Calculated properties

Compound, Symmetry, System, Theory, Defect formation enthalpy ΔHf [eV]
AuAg14Bi, No. 38, "neutral V(Ag) defect (site 2 of 7), 32-atom supercell, referenced to the pure elements", SevenNet-l3i5 (machine-learned potential), 0.89